Compound  Method  Remark  Reaction energy relative to isolated adsorbed species, without coadsorbate interactions [eV]
CH3NCH_ads → CH2NCH_ads + H_ads on silicon-terminated NiSi2(111)  RPBE//rev-vdW-DF2  not checked against measurements; the surface itself rearranges  0.45